DFT results

2L WSi2N4 (parallel, AbBcBbA BcCaCcB), under a vertical pressure of 4 GPa, sites lettered from the bottom, anions in capitals / HSE06-D3(BJ) on r2SCAN+rVV10 geometries (remark: not checked against measurements) / electrostatic potential offset between vacuum plateaus (top minus bottom) 239.1 mV
SnSSe/SnSe2 heterobilayer (top/bottom) in AbC/AcB stacking, upper layer Se-Sn-S bottom to top, sites lettered from the bottom, anions in capitals, strained to a common lattice / optB86b-vdW (remark: not checked against measurements) / electrostatic potential offset between vacuum plateaus (top minus bottom) -313.3 mV / interlayer shear mode frequency in the rigid-layer approximation 19.1 cm⁻¹ / ω_LBM (rigid layers) 28.5 cm⁻¹
bilayer of GaSe-type In2SSe (S-In-In-Se from the bottom) in AbbA BccB stacking, sites lettered from the bottom, anions in capitals / rev-vdW-DF2 in Quantum ESPRESSO on VASP's geometries (remark: not checked against measurements; a Janus layer's step is sensitive to this code's pseudopotentials) / electrostatic potential offset between vacuum plateaus (top minus bottom) 267.0 mV
van der Waals bilayer of MoSSe in AbA BcB registry with the S sides of its two S-Mo-Se layers facing each other, at -4% biaxial strain, sites lettered from the bottom, anions in capitals / rev-vdW-DF2 (remark: not checked against measurements) / electrostatic potential offset between vacuum plateaus (top minus bottom) -63.4 mV / interlayer shear mode frequency in the rigid-layer approximation 19.5 cm⁻¹ / ω_LBM (rigid layers) 32.4 cm⁻¹ / VB1–VB2 splitting at K 64 meV / interlayer electrostatic potential difference (top minus bottom, averaged over each layer's atoms) -60.9 mV
heterobilayer of SnSSe over GaSe, AbbA CbA stacked, with the SnSSe layer's Se, Sn and S planes in that order going up, sites lettered from the bottom, anions in capitals, strained to a common lattice / optB86b-vdW (remark: not checked against measurements) / electrostatic potential offset between vacuum plateaus (top minus bottom) -399.7 mV / interlayer shear mode frequency in the rigid-layer approximation 15.5 cm⁻¹ / ω_LBM (rigid layers) 26.4 cm⁻¹
a bilayer of GaSe-type Ga2SSe (Se-Ga-Ga-S from the bottom) on SnS2 in AbC CbbC stacking, sites lettered from the bottom, anions in capitals, strained to a common lattice / rev-vdW-DF2 (remark: not checked against measurements) / electrostatic potential offset between vacuum plateaus (top minus bottom) -209.9 mV
180°-rotated stack of monolayer MgCl2 on monolayer PtSe2 with AbC CbA registry, sites lettered from the bottom, anions in capitals, strained to a common lattice / optB86b-vdW (remark: not checked against measurements) / electrostatic potential offset between vacuum plateaus (top minus bottom) 115.6 mV
parallel MgBr2/SnSe2 bilayer (MgBr2 on top) in AbC CaB stacking, sites lettered from the bottom, anions in capitals, strained to a common lattice / optB86b-vdW (remark: not checked against measurements) / electrostatic potential offset between vacuum plateaus (top minus bottom) 71.5 mV